DFT results

With DFT (r2SCAN), we obtain for cleavage through a sheet of Zn on Al sites in the (111) plane of cubic Al (space group Fm-3m) (1 Zn per 4 primitive in-plane unit cells (planar density 3.63 × 10¹⁴ cm⁻²), electrically neutral cell, fracture plane between layers initially 2.30 Å apart) a decohesion energy without relaxation at a separation of 0.25 Å beyond the equilibrium interplanar spacing of 0.161 J/m², a decohesion energy without relaxation at a separation of 0.45 Å beyond the equilibrium interplanar spacing of 0.408 J/m², a decohesion energy without relaxation at a separation of 0.49 Å beyond the equilibrium interplanar spacing of 0.461 J/m², a decohesion energy without relaxation at a separation of 0.65 Å beyond the equilibrium interplanar spacing of 0.669 J/m², a decohesion energy without relaxation at a separation of 0.9 Å beyond the equilibrium interplanar spacing of 0.954 J/m² and a decohesion energy without relaxation at a separation of 1.4 Å beyond the equilibrium interplanar spacing of 1.346 J/m².

With DFT (r2SCAN), we obtain for cleavage through a sheet of Ca on Cu sites in the (111) plane of cubic Cu (space group Fm-3m) (1 Ca per 4 primitive in-plane unit cells (planar density 4.52 × 10¹⁴ cm⁻²), electrically neutral cell, fracture plane between layers initially 2.06 Å apart) a decohesion energy without relaxation at a separation of 2.2 Å beyond the equilibrium interplanar spacing of 2.286 J/m² and an energy per unit area to pull the two halves far apart without relaxation of 2.524 J/m².

With DFT-PBEsol, we obtain for cleavage through a sheet of Cu on Co sites in the (0001) plane of hexagonal Co (space group P6₃/mmc) (1 Cu per 4 primitive in-plane unit cells (planar density 4.78 × 10¹⁴ cm⁻²), electrically neutral cell, fracture plane between layers initially 1.98 Å apart) a decohesion energy without relaxation at a separation of 2.2 Å beyond the equilibrium interplanar spacing of 4.520 J/m² and an energy per unit area to pull the two halves far apart without relaxation of 4.856 J/m².